* BN (space group F-43m), S on N's site next to S on N's site, charge 0: r²SCAN (remark: such values missed their lab check) N 1s binding energy shift from the defect-free crystal in the initial-state approximation, for one atom 2.3 Å from the defect centre (lower value of 2 site types at this distance) -0.51 eV, initial-state N 1s core-level binding energy shift relative to the pristine crystal, averaged over 2 atoms at 2.3 Å from the defect center (higher value of 2 inequivalent site types at that distance) 0.51 eV, N 1s binding energy shift from the defect-free crystal in the initial-state approximation, for one atom 2.9 Å from the defect centre (lower value of 2 site types at this distance) 0.32 eV, initial-state ΔE_B(N 1s) w.r.t. perfect crystal (one atom at r = 2.9 Å from defect center, higher-valued of 2 site types at this r) 0.40 eV, initial-state N 1s core-level binding energy shift relative to pristine bulk for an atom 3.4 Å from the defect center (3rd highest value among 3 inequivalent site types at that distance) 0.00 eV, initial-state N 1s core-level binding-energy shift relative to the perfect crystal, averaged over 2 atoms 3.4 Å from the defect center (2nd highest value among 3 site types at that distance) 0.20 eV